Simulation summary

Si0.5Ge0.5(100)-(2×1) with one H per dimer atom, etch step (*Si)2GeH2 + H(g) → (*Si)GeH3 + *Si• (H• breaking the Ge-Si back bond, from the Ge side; once the site has reacted with 1 H2), at a site where one Ge atom starts bonded to H at 1.53, H at 1.54, Si at 2.39, Si at 2.40 Å, 1.22 nm² cell by HSE06-D3(BJ)//r2SCAN+rVV10 (remark: not checked against measurements; one random arrangement of the alloy) -> product energy with respect to the separated reactants -0.90 eV
C2H6* → 2 CH3* on the Si-terminated IrSi(011) surface (b < a < c) by optB88-vdW//rev-vdW-DF2 (remark: not checked against measurements) -> reaction energy E_rxn, non-interacting separate adsorbates -0.89 eV
the reaction SiBr* → Br* + Si* on Mo/Si-terminated tetragonal MoSi2(110) by rev-vdW-DF2 (remark: not checked against measurements) -> reaction energy E_rxn, non-interacting separate adsorbates -0.43 eV
dissociation of adsorbed CH3NHCH into adsorbed CH3NHC and H on the Al/Co-terminated CoAl(110) surface by RPBE//rev-vdW-DF2 (remark: not checked against measurements) -> reaction energy E_rxn, non-interacting separate adsorbates -1.06 eV
bare Mo(110), reaction W(CO)5* → W(CO)4* + CO* (further dissociation; following W(CO)6 → W(CO)5* + CO*; the grafted W is bonded to four Mo of the surface), 1.12 nm² cell by RPBE//r2SCAN+rVV10 (remark: not checked against measurements; the initial surface has a lower form) -> energy change of the reaction 0.38 eV, E_rxn to the product, at the best site located 0.22 eV
reaction Ni(iPr-dad)* → Ni* + iPr-dad* on Ni(111), iPr-dad: 1,4-diisopropyl-1,4-diazabutadiene by RPBE//rev-vdW-DF2 (remark: this method puts whole depositions too far uphill) -> reaction energy E_rxn, non-interacting separate adsorbates 0.52 eV
bare Ru(0001), reaction [C6H17N2Si]* + Ru(chd)(CO)3 → [C6H17N2Si]Ru(chd)(CO)2* + CO (Ru(chd)(CO)3 = tricarbonyl(1,3-cyclohexadiene)ruthenium) at a full inhibitor layer of bis(dimethylamino)dimethylsilane (bound by SiMe2(NMe2)2 → SiC6H17N2* + ½ H2; 1.9 per nm²), 1.57 nm² cell by r2SCAN+rVV10 (remark: not checked against measurements) -> reaction energy from the separated reactants to the separated products 1.05 eV
surface reaction Ir(CH2CHCH2)* + H* = Ir* + CH3CHCH2* on the (211) facet of Ir by rev-vdW-DF2 (remark: this method puts whole depositions too far uphill) -> reaction energy E_rxn, non-interacting separate adsorbates 0.60 eV
clean W(110), reaction Mo(cht)(CO)3 → Mo(cht)(CO)3* (between the inhibitors; Mo(cht)(CO)3 = tricarbonyl(cycloheptatriene)molybdenum) at a full inhibitor layer of bis(dimethylamino)dimethylsilane (bound by SiMe2(NMe2)2 → SiC4H12N* + C2H6N*; 1.3 per nm²), 1.48 nm² cell by optB88-vdW//r2SCAN+rVV10 (remark: not checked against measurements; the inhibitors move aside, over an unknown barrier) -> ΔE_rxn (separated reactants → adsorbed products) -2.17 eV
SiOCN glass (H atomic fraction 11%, model stoichiometry Si40O40N18C10H14), reaction Si-C + H2O → Si-OH + H-C of one molecule with one Si-C bond, at one 1.86 Å bond picked as typical, with the attacked Si bonded to 2 O, 1 N and 1 C, and the leaving C to 2 H and 2 Si at angles of 109°, 110° and 112° to the bond by PBE0-D3(BJ) on r2SCAN+rVV10 geometries (remark: the same calculation in r2SCAN+rVV10 missed its lab check on reaction energies; the glass is a bond-switching model) -> reaction energy ΔE referenced to the isolated molecule and the bare glass, negative if favorable -0.16 eV
RhHF5* → RhF5* + H* on Rh(111) by rev-vdW-DF2 (remark: this method puts whole depositions too far uphill) -> reaction energy E_rxn, non-interacting separate adsorbates -0.88 eV
reaction of adsorbed ZnCl with adsorbed H to form adsorbed Zn and adsorbed HCl on Co(0001) by r2SCAN+rVV10//rev-vdW-DF2 (remark: this method puts whole depositions too far uphill) -> reaction energy E_rxn, non-interacting separate adsorbates 1.79 eV
(111) face of TiN with a complete fluorine adlayer in the bulk-continuation nitrogen sites, reaction Ru(tmm)(CO)3 → Ru(tmm)(CO)2* + CO (Ru(tmm)(CO)3 = tricarbonyl(trimethylenemethane)ruthenium), 0.93 nm² cell by optB88-vdW//r2SCAN+rVV10 (remark: not checked against measurements) -> reaction energy from the separated reactants to the separated products 1.21 eV
the reaction CHOH* → HCO* + H* on Al/Ni-terminated NiAl(110) by r2SCAN+rVV10//rev-vdW-DF2 (remark: not checked against measurements) -> reaction energy E_rxn, non-interacting separate adsorbates -0.65 eV
CH3C(CH)CH3* → CH3C(CH)CH2* + H* on Cu(111) by optB88-vdW//rev-vdW-DF2 (remark: not checked against measurements) -> reaction energy E_rxn, non-interacting separate adsorbates 0.47 eV
amorphous SiO2 film surface with an areal OH density of 4.1/nm², reaction MeSH → SMe* + H* (by S-H scission, opening one of the surface's Si-O bonds; MeSH = methanethiol), 1.45 nm² cell by ωB97M-V//r2SCAN+rVV10 with a CCSD(T) cluster correction (remark: not checked against measurements; one patch of a glass that a learned potential made; the slab has a lower form) -> ΔE_rxn (separated reactants → adsorbed products) 0.21 eV
the reaction SiFI3* → SiFI2* + I* on Ni-terminated δ-Ni2Si(100) (axes b < a < c) by optB88-vdW//rev-vdW-DF2 (remark: not checked against measurements) -> reaction energy E_rxn, non-interacting separate adsorbates -1.94 eV
amorphous MoO3 with 4.1 OH per nm² (a model of molybdenum's native oxide), reaction Ru(EtCp)(NC4H4) → RuC11H13N(H)* (in which the surface's O-H bond parts, with what it took from the surface in brackets; Ru(EtCp)(NC4H4) = (ethylcyclopentadienyl)(pyrrolyl)ruthenium), 1.46 nm² cell by r2SCAN+rVV10 (remark: not checked against measurements; one patch of a glass that a learned potential made) -> ΔE_rxn (separated reactants → adsorbed products) -1.80 eV
hybrid organosilica glass (SiCOH) with CH2 substituted for one in four bridging oxygens (simulation cell Si32C16O48H32), reaction Si-C + HCl → Si-Cl + H-C of one molecule with one Si-C bond, at one 1.87 Å bond picked for a low transition state, with the attacked Si bonded to 2 O and 2 C, and the leaving C to 2 H and 2 Si at angles of 108°, 108° and 120° to the bond by r2SCAN+rVV10 (remark: this method missed its lab check on reaction energies; the glass is a bond-switching model) -> reaction energy ΔE referenced to the isolated molecule and the bare glass, negative if favorable -0.02 eV
the reaction AlH2(CH3O)* → AlH(CH3O)* + H* on Al-terminated Al3Ta(110) by optB88-vdW//rev-vdW-DF2 (remark: this method puts whole depositions too far uphill) -> reaction energy E_rxn, non-interacting separate adsorbates 0.68 eV
*Al(Me-amd)Cl → *Al(Me-amd) + *Cl on IrAl(110) (Al/Ir termination), Me-amd: N,N'-dimethylacetamidinate by r2SCAN+rVV10//rev-vdW-DF2 (remark: this method puts whole depositions too far uphill) -> reaction energy E_rxn, non-interacting separate adsorbates 0.34 eV
splitting of chemisorbed Ru(C2H5)Cl3 into adsorbed Ru(C2H4)Cl3 and a hydrogen adatom on Al-terminated RuAl(100) by r2SCAN+rVV10//rev-vdW-DF2 (remark: this method puts whole depositions too far uphill; the program warned about an electronic state) -> reaction energy E_rxn, non-interacting separate adsorbates 0.24 eV
amorphous Si3N4 film surface with NH2 and NH site densities of 4.3 and 4.3 nm⁻², respectively, reaction N-H* + MoCl5 → N-MoCl4* + HCl at a full inhibitor layer of benzotriazole (bound by benzotriazole + NH2* → C6H4N3* + NH3; 3.4 per nm²), less one molecule per cell,, 1.16 nm² cell by rev-vdW-DF2//r2SCAN+rVV10 (remark: not checked against measurements; its edge-sharing tetrahedra may be unusually reactive; one patch of a glass that a learned potential made; the slab has a lower form) -> reaction energy from the separated reactants to the separated products -0.01 eV
surface reaction SiH2CH3(a) → CH3(a) + SiH2(a) on Si-terminated MnP-structured RhSi(011) (axes b < a < c) by rev-vdW-DF2 (remark: not checked against measurements) -> reaction energy E_rxn, non-interacting separate adsorbates -0.09 eV